DFT results

crystal  symmetry  method  result
C4H6Mn2O6  P2_1/c  r2SCAN+U+rVV10  46 component of the elastic stiffness tensor in Voigt notation 6.4 GPa
Rb2LiSbS4  Fddd  r2SCAN+rVV10  electric field gradient V_zz at S 19.0 ×10²¹ V/m²; S-site field-gradient asymmetry parameter 0.03; magnitude of C_Q(S) 31.8 MHz; highest S NQR frequency 15.9 MHz